Simulation summary

1. FeRe₄Si₃ [I4/mcm]: GGA-PBEsol computed energy band gap 0.00 eV